Computed values

crystal  space group  method  remark  E_f [eV/atom]
InGaAl4P6  P1  r²SCAN  -  -0.6
BaMg2AuAg  I4mm  r²SCAN  -  -0.4
FrYO2  P6_3/mmc  BEEF-vdW  doubtful: it includes the strain energy of another functional's geometry  -2.6
CsPSSe2  Immm  LDA  doubtful: it includes the strain energy of another functional's geometry  -0.6
Lu3In3Te2Se4  P1  GGA-PBEsol  doubtful: it relaxed to a cell whose proportions differ from the given one's by over 8%  -1.1
Hf2ZrSnS8  C2/m  rVV10  -  -1.4
Hg3S2Se  Cmc2_1  GGA-PBEsol  -  -0.2
Ti4Pt4AlInSb2  I-4  PET-OMat-S+D3(BJ) (machine-learned potential)  -  -0.8
Zr2MoGe2  P4/mbm  r2SCAN+SOC  doubtful: it includes the strain energy of another functional's geometry  -0.7
SnGeTe2  R3m  r2SCAN+rVV10  -  -0.1
BaYAgSe3  Cmcm  vdW-DF3-opt2  doubtful: it includes the strain energy of another functional's geometry  -1.6
Ce4CuPt3In2  Amm2  PET-OMat-S (machine-learned potential)  -  -0.8
Cs2Rb2K4Pd3PtTe8  P1  HSE  -  -1.0
FeRu4Co4Ni  P4/m  GGA-PBEsol  -  0.2
Ba2Sr2Au4AsP3  C2  PET-MAD-S 1.6 (machine-learned potential)  -  -1.0
Ni5Cu2Au2  Immm  GGA-PBEsol  -  0.1
NiPtTe10  C2/m  GGA-PBEsol  -  -0.1
Ba2SrCa  R3m  GGA-PBEsol  -  0.0
Y2Ag2S2TeSe  P1  MS0  -  -1.3
Hf2Zr3S7Se3  Cm  r2SCAN+D3(BJ)  -  -1.8
AgPbAsS3  P21/c  HSE  -  -0.3
In5Al2NP6  Cm  SevenNet-l3i5+D3(BJ) (machine-learned potential)  -  -0.2
La4Ti3O12  R-3  r2SCAN+rVV10  doubtful: it includes the strain energy of another functional's geometry  -3.8
Nb2WVS8  Pmm2  r2SCAN+D3(BJ)-ATM  doubtful: it includes the strain energy of another functional's geometry  -1.2